First-principles data

formula  system  theory  remark  E(+1/0) − Ev, m-HfO2 [eV]  (+1/0) defect level below EC of monoclinic HfO2 [eV]  Fermi level above the amorphous SiO2 VBM at which charge states +1 and 0 have equal formation energy [eV]  (+1/0) charge transition level below the CBM of amorphous SiO2 [eV]
interstitial H near the monoclinic HfO2(001)/amorphous SiO2 interface  6.3 Å into the amorphous SiO2 from interface 1, bonded to 1 O at charge +1, bonded to 1 Si at charge -1  HSE  one site in one model; a metastable level; this method missed its lab check  4.57  1.11  5.13  2.34